Simulation summary

A Ta(Hf) center in ferroelectric orthorhombic hafnium oxide (charge 0, spin 1/2, about C1 symmetry, nucleus: Hf with 7 O at 2.04 to 2.23 Å, 3.5 Å from the atom with the most spin) was studied in PBEsol on HSE06 geometries (remark: the electron may be partly the host's own), where its site spin magnetisation (Voronoi-cell integration) equals 0.006 electrons. Mg(Si)–B(Si) in 4H-silicon carbide (4H polytype, charge +1, spin 1, on the quasi-cubic site of Si and the quasi-cubic site of Si, about C1 symmetry, nucleus: Mg with 4 C at 2.15 to 2.29 Å, part of the defect, 2.15 Å from the atom with the most spin) was studied in r²SCAN on HSE06 geometries, where its site spin magnetisation (Voronoi-cell integration) equals 0.084 electrons.